Within r2SCAN, the recoil ejection of Al(NH2) from the surface of AlN(10-10), with one NH2 on each top Al and one H on each top N (kick along the outward normal to the group Al(NH2) as a whole, which has 3 Al-N bonds to the surface and whose Al lies 2.49 Å below the highest atom, 0.93 nm² cell at 0 K) is found to have a mean length of its Al-N bonds to the surface (before the kick) of 1.90 Å, a Al-N bond length within the group (before the kick) of 1.83 Å, a mean N-H bond length within the group (before the kick) of 1.02 Å, a total Bader charge of the group (before the kick) of 1.61 e, a Bader charge of the kicked Al (before the kick) of 2.40 e and a mean Bader charge of the N bonded to it (before the kick) of -2.29 e.